Task: estimate the HSE06 result for the (100) surface of WMoCr [P4/nmm] (6.1 Å film).
Answer: electronic density of states near the Fermi level (within about 0.2 eV) 0.580 states/eV per atom

Task: estimate the vdW-DF2 result for Ag7Cu2In3 [Pm].
Answer: electronic density of states near the Fermi level (within about 0.4 eV) 0.292 states/eV per atom